Simulation summary

With r2SCAN meta-GGA, we obtain for the coincidence interface of Ru(0001) with Si-terminated 3C-SiC(111) (4:3 supercell match, relative rotation 30°, with the strain (1.4% and 1.4%) applied to SiC) (remark: an idealized interface) a minimum interfacial Ru-C distance of 2.71 angstrom and a minimum interfacial Ru-Si distance of 2.44 angstrom.